compound, space group, system, theory, remark, result
non-crystalline In–Ga–Zn oxide with [In]:[Ga]:[Zn] = 2:1:1, -, "O atom (bonded to 2 In, 1 Ga and 1 Zn; 3.71 Å from the defect) at interstitial H (charge +1; as a hydroxyl; nearest metals Ga at 2.5 Å, In at 2.7 Å, In at 3.0 Å, In at 3.3 Å and Zn at 3.5 Å)", DFT-r2SCAN, "not checked against measurements; a learned potential made the glass; without the cell's charged background, about 0.2 eV higher per unit of positive charge; with the core hole its sign may differ", "ΔE_B(O 1s, initial state) with respect to the pristine-film O average 0.31 eV; initial-state O 1s core-level shift (CLS) from the same atom's binding energy in the pristine structure 0.11 eV"
tetragonal dizirconium silicide, I4/mcm, r2SCAN lattice parameters and atomic positions, HSE06 + Boltzmann transport with a constant mean free path, the same calculation in r2SCAN missed its lab check; so anisotropic that a polycrystal's value can lie far from the mean, 1/(e·abs(mean R_H)) at 295 K 1.86 ×10²² cm⁻³; 295 K Hall mobility per nm of MFP 1.66 cm²/(V s)
the gas-phase dissociation CF2BrI → CF2I + Br, -, -, CCSD(T)//ωB97X-D3(BJ), not checked against measurements, bond dissociation energy D_0 2.67 eV
O transport along the (101̄3)/[12̄10] symmetric tilt grain boundary in hexagonal close-packed Ru, -, -, RPBE, the same calculation in r2SCAN missed its lab check, "segregation energy from the Ru lattice interior, most stable bulk site as reference (negative = stable segregation) -0.97 eV"
loss of Cl⁻ from TeOCl on gas-phase electron attachment to leave neutral TeO, -, -, ωB97M-V//ωB97X-D3(BJ), not checked against measurements, 0 K thermochemical limit for the reaction -1.03 eV
hydroxylated α-cristobalite SiO₂(101) with 4.9 single silanols per nm², -, "reaction O-H* + SiMe3Cl → O-SiMe2Cl* + CH4 (first ligand exchange), 1.63 nm² simulation cell", transition-state theory on RPBE//r2SCAN+rVV10, r2SCAN+rVV10 missed its lab check on barriers; a lower path may exist; other bonds change too, "log10 of the number of barrier crossings per second per free site from the gas at 1 Torr, 100 °C -28.8; log10 of the number of barrier crossings per second per free site from the gas at 1 Torr, 200 °C -22.6; log10 of the number of barrier crossings per second per free site from the gas at 1 Torr, 300 °C -18.6; log10 of the number of barrier crossings per second per free site from the gas at 1 Torr, 400 °C -15.7"
"slab model of the orthorhombic Pca21 HfO₂ (011) surface (free-standing, 8 cation layers)", -, "polarized along c, with OH⁻ and H⁺ bound to the positive and negative surfaces respectively, each at a coverage of 2 per 37 Å²", r2SCAN on r2SCAN+rVV10 geometries, not checked against measurements, ΔE_bulk of the parent phase relative to the m-phase (P21/c) 61.7 meV per cation
ZnF₂ (110) surface, -, "reaction Zn* + F* + SiCl4(g) → ZnCl* + SiFCl3(g) at a top Zn atom (originally bonded to 5 F), in-plane supercell area: 1.65 nm2", HSE06-D3(BJ)//r2SCAN+rVV10, not checked against measurements, reaction energy of the ligand's uptake -0.74 eV
orthorhombic Al₆Re intermetallic, Cmcm, "random distribution of rhenium vacancies, c = 6.1/100 per lattice site, or 43% relative to Re sites only, static ions, directional average", PBEsol + Kubo-Greenwood, not checked against measurements; the perfect host distorts too, residual resistivity ρ_0 82.3 uOhm cm; specific residual resistivity of the defects ρ_0/c 13 μΩ cm per % of sites
nitrided SiO2 on Si0.75Ge0.25(110) strained to Si, -, Si atom (bonded to 4 O at 1.62 to 1.66 Å; 4.8 Å into the amorphous SiO2 from the interface) in a stack, DFT-HSE06, one small model of the interface, IAO atomic charge of silicon in the electronic ground state 1.84 e
the reaction SiH4* → SiH3* + H* on Si-terminated CoSi2(111) precovered with 3.6 CO per nm², -, 1.12 nm² cell, RPBE//rev-vdW-DF2, not checked against measurements, reaction energy at infinite separation of the adsorbed species -0.21 eV
clean Cu(111), -, "butanethiol adsorbed, 0.88 nm² periodic slab model", r2SCAN+rVV10, -, "energy of molecular adsorption, with negative values meaning bound -1.14 eV"
InGaZnO₄ quenched into the amorphous state at 3 K ps⁻¹, -, "O atom (bonded to 2 In and 1 Ga; 3.81 Å from the defect) at an O vacancy holding two H (charge 0; as two H on metals; the missing O was bonded to 2 In, 1 Ga and 1 Zn; nearest metals Ga at 1.7 Å, Zn at 2.0 Å, In at 2.2 Å, In at 2.6 Å and Zn at 3.3 Å)", LAK on r2SCAN geometries, such values missed their lab check; a learned potential made the glass, NQCC C_Q for ¹⁷O 5.45 MHz
corundum-type gallia, -, "magnesium substituting for gallium (Mg(Ga)), charge state -1, free-carrier scattering neglected, defect concentration 1 × 10²⁰ cm⁻³, directionally averaged", HSE06 (partly with r2SCAN force constants) + T-matrix and Boltzmann transport, the same calculation in r2SCAN missed its lab check on dopants that give free carriers, lattice thermal conductivity at room temperature with defect scattering from the mass difference only 14.4 W/(m K)
reaction ScCpCl* → ScCl* + (Cp)* on Al/Sc-terminated Al3Sc(111), -, -, rev-vdW-DF2, this method puts whole depositions too far uphill, reaction energy at infinite separation of the adsorbed species 0.93 eV
Mo(110) surface with an adatom, -, "reaction Mo(hfac)3* → Mo(hfac)3(g) at the added Mo atom (originally bonded to 4 Mo), in-plane supercell area: 1.75 nm2", RPBE//r2SCAN+rVV10, not checked against measurements; a state may be metastable; crowded by its periodic images, energy required for desorption of the etch product 1.84 eV
the reaction IrCp(CO)2* + H* → Ir(CO)2* + CpH* on Ir(111), -, -, r2SCAN+rVV10//rev-vdW-DF2, "the same calculation in rev-vdW-DF2 missed its lab check; the saddle is only one stage's, and another may be higher; a lower path, on which other bonds change too, may exist; DFT didn't follow the whole path", activation energy relative to the separately adsorbed reactants 1.38 eV
isolated neutral Na–As atom pair, -, lowest-energy spin-unrestricted solution found, scalar-relativistic LDA, unlike r2SCAN's, excess of α over β electrons at an interatomic distance of 1.6 Å 0.00
Al/V co-substituted anatase TiO₂ with 1 Al and 1 V on the Ti sublattice per 8 f.u., -, "minimum-energy configuration among those examined, symmetry P2, at zero applied stress, ideal anatase axes ordered a ≤ b", DFT-PBEsol, the same calculation in PBEsol on the r2SCAN+rVV10 structure missed its lab check, optical dielectric constant along the a axis 6.72; ε_∞ along b 6.72; electronic (ion-clamped) permittivity along c 6.42
wurtzite GaN with 12.5% Li and 25% Zr on the cation sublattice, -, "fully relaxed Ga₃₀Zr₁₂Li₆N₄₈ supercell, one special quasi-random structure", r2SCAN+rVV10, -, mean atomic charge of Ga from Bader analysis 1.64 e; mean atomic charge of Li from Bader analysis 0.88 e; mean atomic charge of Zr from Bader analysis 2.29 e; mean atomic charge of N from Bader analysis -1.71 e
gas-phase negative ion formation via e⁻ + SiCl₂BrI → SiCl₂Br⁻ + I, -, -, r2SCAN-D4//ωB97X-D3(BJ), not checked against measurements, 0 K thermochemical limit for the reaction 0.14 eV
cubic strontium titanium oxide, Pm3̄m, ruthenium in an interstitial position (Ruᵢ), r2SCAN with HSE06 band edges, a lower state may be missing, "0–0 transition energy for hole capture starting from charge state +1 2.01 eV; d_FC (hole capture, initial charge state +1) 0.83 eV; average phonon energy for hole capture in charge state +1 67 meV; lower-bound Huang-Rhys factor for capture of a hole by the defect with charge +1 12.5; classical barrier for nonradiative hole capture in charge state +1 0.41 eV; luminescence band width at room temperature for capture of a hole by the defect with charge +1 0.60 eV"
EtCp* → cyclo[C(CHCH₃)CHCHCHCH]* + H* on Rh(211), -, -, RPBE//rev-vdW-DF2, not checked against measurements, reaction energy at infinite separation of the adsorbed species -0.02 eV
Pb at the Σ9 (221)[1-10] symmetric tilt grain boundary in fcc Au, -, one solute atom per 0.77 nm², DFT-r2SCAN, only its sign was checked against measurements, "free-surface minus interface segregation energy per solute atom (Rice-Wang, negative = embrittling), with the most stable site on either fracture surface -0.96 eV; change in the Griffith work of interfacial separation due to the solute (most stable site on either fracture surface) -0.20 J/m^2"